When SMoO6 (P4212) is calculated with DFT-PBE (remark: doubtful: it includes the strain energy of another functional's geometry), the heat of formation is -1.04 eV/atom.
When GeMgSSe (R3m, No. 160) is calculated with PET-OMat-S (machine-learned potential), the volume per atom is 20.8 Å3/atom.